First-principles data

Within r2SCAN+rVV10, a film of monoclinic MoTe<sub>2</sub>(001) on cubic CoSi(111) is found to have a work of separation of 1.80 J/m², a shortest distance across of 2.35 Å and a contact potential of -0.0718 eV. Within r2SCAN+rVV10 with HSE06 band edges, the orthorhombic Y<sub>3</sub>TaO<sub>7</sub>(100)/cubic ScNiSb(110) heterojunction is found to have a valence offset (film less substrate) of -3.85 eV and a conduction offset (film less substrate) of 0.857 eV.